First-principles data

DFT (PBEsol) gives substitutional Mo on the Nb site in a sheet of Nb2PdTe6 (sublattice concentration 1/6) a density of states within about 0.4 eV of the Fermi level of 0.353 states/eV per atom.

DFT (PBEsol) predicts that substitutional Cd on the Nb site (3-fold site) in AlNb4C3 (P6_3/mmc) (4.17% Cd doping) has a density of states within about 0.4 eV of the Fermi level of 0.292 states/eV per atom.